Calculated properties

* ordered CsSbS$_{0.5}$Te$_{1.5}$ (P1): DFT (r2SCAN) mean electronic relative permittivity 5.892, long-wavelength refractive index (mean over directions) 2.427
* BiLi$_{2}$O$_{4}$Sb (P2/m): DFT (PBEsol) (remark: doubtful) mean electronic relative permittivity 6.585, long-wavelength refractive index (mean over directions) 2.566
* Na₂SrSiTe₄ (I-42m): DFT (PBEsol) (remark: doubtful) mean electronic relative permittivity 6.389, long-wavelength refractive index (mean over directions) 2.528
* Br$_{2}$ClInTl (P1): DFT (r2SCAN) mean electronic relative permittivity 4.332, long-wavelength refractive index (mean over directions) 2.081